First-principles data

r2SCAN gives an O atom (bonded to 4 Zn; 3.87 Å from the defect) at interstitial H (charge -1; as a hydroxyl; nearest metals Zn at 2.3 Å, Zn at 2.3 Å, Zn at 2.5 Å, Zn at 2.5 Å and In at 2.6 Å) in amorphous InZnO_x (In/Zn = 1/5) (remark: not checked against measurements; a learned potential made the glass; it may ionize in a larger cell; metals trap two of the electrons, and in HSE06 such forms are almost never as stable as charge +1; without the cell's charged background, about 0.2 eV higher per unit of positive charge; with the core hole its sign may differ) an initial-state O 1s binding-energy shift (relative to its element's mean in the defect-free film) of -0.04 eV and an initial-state O 1s binding-energy shift (relative to the same atom without the defect) of -0.23 eV. r2SCAN predicts that an O atom (bonded to 3 Ga; 2.68 Å from the defect) at an O vacancy (charge 0; the missing O was bonded to 1 In and 2 Ga; nearest metals In at 1.6 Å, Ga at 1.7 Å, Ga at 2.4 Å, Ga at 3.2 Å and Ga at 3.7 Å) in amorphous In-Ga oxide (In:Ga = 1:2) (remark: not checked against measurements; a learned potential made the glass; with the core hole its sign may differ) has an initial-state O 1s binding-energy shift (relative to its element's mean in the defect-free film) of 0.25 eV and an initial-state O 1s binding-energy shift (relative to the same atom without the defect) of -0.15 eV.